Within r2SCAN meta-GGA, a Si self-interstitial (Si_i) in α-quartz SiO2 (in its lowest form at each charge) (remark: a doubtful state; depends on the cell's size; not checked against measurements) is found to have a dε(+2/+1)/dP, referenced to the VBM of 119 meV/GPa and a d(EC − ET)/dp, +2/+1 level of -26 meV/GPa.
Within HSE06 hybrid DFT, a vacancy of O next to a vacancy of O in rhombohedral LaAlO3 (space group R-3c) (in its lowest form at each charge) (remark: rough, as the host's stress is far from linear; not checked against measurements) is found to have a dε(+1/0)/dP, referenced to the VBM of -6 meV/GPa and a d(EC − ET)/dp, +1/0 level of -3 meV/GPa.